Calculated properties

r2SCAN on HSE06 geometries run on rutile SnO2 (P42/mnm), Zn on Sn's site, charge 0, spin 1, about C2v symmetry, nucleus: Sn with 6 O at 2.03 to 2.08 Å, 3.59 Å from the atom with the most spin, mean of 4 alike (remark: a lower, rearranged state exists) finished: Voronoi spin population of the atom = -0.001 electrons
RPBE run on a single Ni adatom at a close-packed step of Cu(100) finished: total-energy difference, adatom at the base of the step minus adatom on the terrace = -0.400 eV
rev-vdW-DF2 run on Mo/Si-terminated tetragonal MoSi2(110) surface with subsurface interstitial B, 1.9 B atoms/nm², lowest-energy site within 2.15 Å below the surface (remark: metastable, as a structure with a displaced host atom lies lower) finished: height h of B above the top atoms of the bare surface = -0.96 Å, shortest d(B–Si) = 2.02 Å, shortest d(B–Mo) = 2.34 Å, net Bader charge of B = -1.53 e
rev-vdW-DF2 run on Pd in place of one Ta atom 0.6 Å below the N-terminated ε-TaN(10-11) surface (remark: this method missed its lab check on pure metals) finished: formation energy of substitutional Pd on the Ta site (referenced to the elemental solids) = 1.65 eV
PBEsol run on fluorite CaF2, vacancy–Ni defect pair (V_{Ca}–Ni_{Ca}), in the lowest-energy configuration along its migration path (remark: a rival form or path lies close; the supercell may bias an open shell's anisotropy; not checked against measurements) finished: lowest principal value of the elastic dipole tensor for q = -2, EF = E_VBM (positive = expansive) = 1.3 eV, second-largest principal value of the elastic dipole tensor Pij at q = -2 with the Fermi level at the valence band edge (positive sign for expansion) = 5.3 eV, largest elastic dipole eigenvalue at charge -2, Fermi energy at the valence-band maximum (positive if the lattice expands) = 10.0 eV
harmonic transition-state theory on r2SCAN+rVV10//rev-vdW-DF2 run on reaction Ni(dmap)2* → Ni(dmap)* + dmap* on Ni/Si-terminated NiSi(111) precovered with 3.9 I per nm², 1.54 nm² cell, dmap: 1-dimethylamino-2-propoxide (remark: the same calculation in rev-vdW-DF2 missed its lab check on clean surfaces' barriers; any barrier to entering the layer is left out; may be too fast, as any rise to the separated fragments isn't counted) finished: log10 of the reactive sticking coefficient at 300 °C, neglecting site blocking by the layer = 0.0
HSE06 on r2SCAN geometries run on amorphous Ga-Zn mixed oxide with a molar Ga-to-Zn ratio of 5:1, O atom (bonded to 2 Ga and 1 Zn; 3.34 Å from the defect) at interstitial H (charge -1; as H on metal; nearest metals Ga at 1.6 Å, Zn at 2.0 Å, Ga at 3.1 Å, Zn at 3.1 Å and Zn at 3.2 Å) (remark: such values missed their lab check; a learned potential made the glass; usually not the lowest form at this charge; includes a lasting rearrangement of the glass) finished: ¹⁷O quadrupole coupling constant (C_Q) = 5.06 MHz
optB88-vdW//rev-vdW-DF2 run on scission of surface-bound CH3OH into surface-bound CH3 and OH on Rh(211) predosed with Cl to 5.6 atoms/nm², surface cell area 1.07 nm² (remark: not checked against measurements) finished: reaction energy with each species adsorbed separately = 0.24 eV
HSE06 ΔSCF on r2SCAN+rVV10 geometries run on a-Si2N2O terminated by NH2 (1.7 nm⁻²), OH (3.4 nm⁻²) and NH (3.4 nm⁻²), C atom (bonded to O and 2 C) of intact adsorbed hexafluoroacetylacetone (enol), coverage 0.85 × 10¹⁴ cm⁻² (remark: its lab check passed, but had no case like this; one small patch, and a learned potential made the glass; the surface is metastable, as it has a lower form; at best metastable, as a reacted form is lower) finished: C 1s binding energy (referenced to the vacuum level of the adsorbate-free surface, calibrated to one measured line) = 292.23 eV
transition-state theory with Eckart tunneling on ωB97M-V//ωB97X-D3(BJ) run on gas-phase reaction Ru(OH)2Cl2 + H2O → Ru(OH)3Cl + HCl (remark: this method missed its lab check on rates; overstated, as the saddle lies below the reactants) finished: log10(k∞/cm³ molecule⁻¹ s⁻¹) at 100 °C = -13.0, log10(k∞/cm³ molecule⁻¹ s⁻¹) at 200 °C = -13.1, log10(k∞/cm³ molecule⁻¹ s⁻¹) at 300 °C = -13.2, log10(k∞/cm³ molecule⁻¹ s⁻¹) at 400 °C = -13.3
rev-vdW-DF2 run on β-Si3N4(0001) with 6.0 NH2 and 6.0 NH per nm², band of the symmetric N-H stretch of NH2 bonded to Si (one mode per cell) at the reacting site before the step N-H* + N-HfCl3* → (N)2HfCl2* + HCl (earlier: HfCl4 binds at N-H and loses Cl as HCl), 1.5 nm² cell (remark: not checked against measurements) finished: IIR per cell (E ⊥ surface) = 2.6 km/mol
r2SCAN on HSE06 geometries run on α-Al2O3 (R-3c), Ge on Al's site next to Si on Al's site, charge +1, spin 1/2, about C1 symmetry, nucleus: Ge with 5 O at 1.87 to 2.14 Å, part of the defect and with the most spin (remark: this charge is never the stable one) finished: ⁷³Ge quadrupolar coupling constant = -17.2 MHz, Voronoi spin population of the atom = 0.399 electrons